Calculated properties

Formula	Symmetry	Case	Functional	Remark	Result
Sr2SI2	C2/m	-	HSE06+D3	-	cell volume per atom 37.7 A^3/atom
FeIr2	P21/m	neutral interstitial H atom (H_i), 24-atom supercell, Ir-rich conditions	GGA-PBEsol	-	formation enthalpy 0.44 eV
HfPd6Ag	P4/mmm	substitutional Pt impurity at the Pd site (Pt_Pd) (next to 4 Ag and 8 Pd), site fraction 1/24	GGA-PBEsol	-	substitution energy E_sub 0.00 eV
BaSrSn2O4	Pmm2	-	GGA-PBEsol	-	cell volume per atom 21.9 A^3/atom
Co4SiGe	Pmn21	-	GGA-PBEsol	-	ρ 8.728 g/cc; ⟨dNN⟩ 2.309 Å; a-axis length 3.713 Å; unit-cell edge length b 4.887 Å; unit-cell parameter c 7.055 Å; average distance between Si and its 10 nearest neighbours 2.400 Å
NbWSi3C5	P3m1	neutral interstitial Cu atom (Cu_i), 40-atom host supercell, chemical potentials taken from the elemental phases	HSE	doubtful: it includes the strain energy of another functional's geometry	formation enthalpy 0.46 eV
Mg3La3AuIn2	P31m	neutral La-site vacancy (V_La), 27-atom host supercell, chemical potentials taken from the elemental phases	AM05	doubtful: it includes the strain energy of another functional's geometry	formation enthalpy 3.23 eV
Fe3Ni(0001) surface	R-3m	t_film = 6.5 Å	LDA	doubtful: it includes the strain energy of another functional's geometry	specific surface energy 3.10 J m-2